Zn impurity at the Σ5 (310)[001] symmetric tilt grain boundary in face-centered cubic Ir, most stable site, solute coverage of 1 atom per 0.94 nm² / r2SCAN / nearest Ir neighbor distance of the Zn solute 2.72 Å / net Bader charge of the Zn solute 0.69 e / Voronoi atomic volume of segregated Zn 17.0 Å3